{"formula": "trigonal SrCa2FeH8", "sg": "P-3m1, No. 164", "xc": "r²SCAN", "minimum iron–hydrogen bond distance d_min [Å]": 1.60, "minimum calcium–hydrogen bond distance d_min [Å]": 2.20, "minimum strontium–hydrogen bond distance d_min [Å]": 2.78}
{"formula": "rhombohedral Zn7In6", "sg": "R-3m, No. 166", "xc": "r²SCAN", "abs. cross section per particle volume (small sphere in water, 400–700 nm) [μm²/μm³]": 5.6, "abs. cross section per particle volume (small sphere in water, 700–1350 nm) [μm²/μm³]": 1.7}
{"formula": "rock-salt NpBi", "xc": "r2SCAN+rVV10", "reflectivity (450 nm) [%]": 39, "reflectivity (550 nm) [%]": 38, "reflectivity (633 nm) [%]": 39, "reflectivity (650 nm) [%]": 39}
{"formula": "monoclinic FeSeO4·H2O", "sg": "C2/c, No. 15", "xc": "r2SCAN+U", "avg. Bader vol. (Fe) [Å3]": 9.8, "avg. Bader vol. (H) [Å3]": 1.7, "avg. Bader vol. (Se) [Å3]": 8.2, "avg. Bader vol. (O) [Å3]": 15.6}
{"formula": "hexagonal Ni5CuGa3", "sg": "P63/mcm, No. 193", "xc": "r²SCAN", "reflectivity (450 nm) [%]": 38, "reflectivity (550 nm) [%]": 47, "reflectivity (633 nm) [%]": 57, "reflectivity (650 nm) [%]": 59}
{"formula": "CsKLiBi", "sg": "R3m", "xc": "r2SCAN+rVV10", "conduction-band effective mass [m_0]": 0.13}
{"formula": "La4PdAl12", "sg": "Im-3m", "xc": "r²SCAN", "volume per atom [Å³/atom]": 21.0}
{"formula": "monoclinic AuSc2NpO8", "sg": "C2/m, No. 12", "xc": "r²SCAN", "minimum neptunium–oxygen bond distance d_min [Å]": 1.85, "minimum gold–oxygen bond distance d_min [Å]": 1.98, "minimum scandium–oxygen bond distance d_min [Å]": 2.06}